First-principles data

r2SCAN+rVV10 run on bare Ru(0001), surface Ru atom (bonded to 9 Ru, and to N of the adsorbate; 0.1 Å above the adsorbate-free surface's top heavy atom) beside intact adsorbed SiMe3(NEt2), coverage 0.99 per nm² finished: smallest bonded Ru–Ru distance = 2.62 Å, maximum bond distance r_max(Ru–Ru) = 2.74 Å, ruthenium–nitrogen bond distance to the adsorbate = 2.51 Å